Simulation summary

We ran r2SCAN on orthorhombic AgTaS₃ (Cmcm, orthorhombic) and found that its shear modulus G is 38.7 GPa, its elastic modulus (E) is 102 GPa, its transverse contraction ratio is 0.32, its D_calc is 6.86 g cm⁻³, its bulk modulus of elasticity is 88.1 GPa and its Ranganathan–Ostoja-Starzewski anisotropy index is 3.6. Experiment gives AgTaS3 (phase not stated) a density of 6.82 g/cm³ (orthorhombic, layered).